CH₃(ads) on O-precovered Ir(111) with an O areal density of 9.7 × 10^14 cm⁻², 1.03 nm² cell
functional: RPBE//rev-vdW-DF2
remark: the same calculation in rev-vdW-DF2 missed its lab check on clean surfaces; the layer rearranges into a higher form than its reference, and a lower one may exist; the search may have missed a lower arrangement of the layer
adsorption energy, with more negative values meaning stronger binding: -1.23 eV
ΔE_ads relative to the clean surface (positive = weaker adsorption): 0.46 eV

Al(C₂H₅)₃ adsorbed on the Al/Cu-terminated (101) surface of θ-CuAl₂
functional: rev-vdW-DF2
remark: this method missed its lab check; some starts fell apart, so it may be short-lived
adsorption energy, with more negative values meaning stronger binding: -1.17 eV
formation energy relative to Al(s), CH₄(g) and H₂(g): 3.24 eV